DFT results

Task: estimate the PET-OMAD-S (machine-learned potential) result for BeLa₃PS₄ (P4̄3m, cubic) (ε_biax = +2% in the (001) plane).
Answer: energy relative to the unstrained cell 5.630 meV/atom and mean in-plane stress, positive in tension 1.750 GPa

Q: What does DFT (PBE) give for Hg₄SeTe₃ (P3m1, trigonal)?
A: The elastic constant C44 is 10.51 GPa, the Poisson's ratio (Hill average) is 0.343, the longitudinal speed of sound in a polycrystal is 2.642 km/s, the transverse speed of sound in a polycrystal is 1.292 km/s and the elastic Debye temperature is 131.6 K.